compound	symmetry	system	functional	remark	result
TaMoS₄	Pm	2D slab, thickness of 2 layers	r2SCAN+rVV10	-	computed VBM–CBM gap 0.00 eV
GeSb₂Te₄ (GST-124)	R3m	2D slab, layer number N = 1	rev-vdW-DF2	doubtful	ionization energy 5.32 eV